According to r2SCAN-L, the (0001) Sn2Ta surface (P6422) (d_slab = 9.8 Å) has a work function φ of 4.23 eV.
At the BLYP level, a film with its surfaces parallel to the (11-20) planes of Cu3NiCo (about 7 Å thick, with ruthenium in place of the outermost cobalt) shows a work function φ of 3.85 eV.
At the HSE06 level, the (100) surface of SrRhPdP2 (I-4m2) (4.1 Å film) shows a work function φ of 3.44 eV.
According to N12, the (100) Sc3Se2S surface (Immm) (d_slab = 7.5 Å) has a work function φ of 2.96 eV.
At the PBEsol level, the (111) Pt3Yb surface (Pm-3m) (d_slab = 9.3 Å) shows a work function φ of 4.19 eV.
According to r2SCAN+SOC, the (11-20) surface of V4N2PAs (P-6m2) (4.5 Å film) has a work function φ of 4.47 eV.
At the vdW-DF level, the (100) CuWTi surface (P4/nmm) (d_slab = 4.7 Å) shows a work function φ of 3.38 eV.
According to PBEsol, the (100) GaNi2Pt surface (I-4m2) (d_slab = 5.6 Å) has a work function φ of 5.00 eV.
At the r2SCAN level, selenium substituting for antimony (SeSb) in a sheet of GeSbTe3 (1 out of 8) shows a work function φ of 4.98 eV.
At the r2SCAN level, the (100) Al2Ni surface (C2/m) (d_slab = 6.4 Å) shows a work function φ of 4.58 eV.
At the r2SCAN level, the (100) surface of LaCuRhGe2 (I-4m2) (4.2 Å film) shows a work function φ of 3.74 eV.
At the PBEsol level, the (100) Ga2In3Te5 surface (C2/m) (d_slab = 10.9 Å) shows a work function φ of 4.40 eV.
According to vdW-DF2, the (10-10) Sn3Pd2Y3 surface (P-62m) (d_slab = 13.1 Å) has a work function φ of 3.97 eV.
According to PBEsol, a film with its surfaces parallel to the (110) planes of Bi2InY (about 9 Å thick, with lutetium in place of the outermost yttrium) has a work function φ of 3.92 eV.
At the PBEsol level, the (100) RhZnYGe2 surface (I-4m2) (d_slab = 8.0 Å) shows a work function φ of 3.80 eV.
According to HSE06, a film with its surfaces parallel to the (10-10) planes of Sn2Ca (thickness ≈ 12 Å) (remark: doubtful) has a work function φ of 4.48 eV.
At the BEEF-vdW level, a freestanding sheet of VTe5 (Cmcm) (2-layer) (remark: doubtful: the k-mesh, or the interpolation on it, may be too coarse) shows a work function φ of 4.60 eV.
At the PBEsol level, the (001) Cu4Ni4Pd surface (I4/mmm) (d_slab = 7.1 Å) shows a work function φ of 4.92 eV.
At the r2SCAN+SOC level, the (001) surface of VW4Si10 (Fmmm) (11.3 Å film) shows a work function φ of 4.26 eV.
According to HSE06, the (11-20) BiCdSb surface (P3m1) (d_slab = 10.6 Å) has a work function φ of 4.39 eV.
At the PBEsol level, the (100) Pd8As2P surface (C2/m) (d_slab = 20.2 Å) shows a work function φ of 4.83 eV.
At the r2SCAN level, the (001) facet of michenerite (BiPdTe) (d_slab = 10.0 Å) shows a work function φ of 4.42 eV.
At the HSE06 level, the (11-20) ZnMn2C surface (R-3m) (d_slab = 4.2 Å) (remark: doubtful) shows a work function φ of 3.72 eV.
According to HSE06, the (100) surface of TiPtAu (P4/nmm) (10.1 Å film) has a work function φ of 4.23 eV.
At the r2SCAN+SOC level, the (100) SnTe3 surface (P4/nmm) (d_slab = 8.8 Å) (remark: doubtful: the cells may differ in a second way, such as a distortion that only some of them made, so their differences needn't come from the stated change) shows a work function φ of 4.52 eV.
According to HSE06, the (11-20) surface of ZnSn2Bi (R3m) (4.4 Å film) (remark: doubtful) has a work function φ of 4.23 eV.
According to HSE06, the (001) surface of MnAu5Cu6 (Immm) (11.8 Å film) has a work function φ of 4.58 eV.
According to BLYP+SOC, the (11-20) Ga2Ce surface (P6/mmm) (d_slab = 4.2 Å) has a work function φ of 3.60 eV.
According to HSE06, the (11-20) ZnAgAu2 surface (R-3m) (d_slab = 5.8 Å) has a work function φ of 4.35 eV.
According to HSEsol, the (110) Cu4As surface (I4/m) (d_slab = 12.3 Å) has a work function φ of 4.04 eV.
At the r2SCAN level, the (001) Sn6Co4Y surface (I-42m) (d_slab = 13.9 Å) shows a work function φ of 4.78 eV.
According to HSE06, the (001) surface of Ir2Rh (Immm) (12.1 Å film) has a work function φ of 4.67 eV.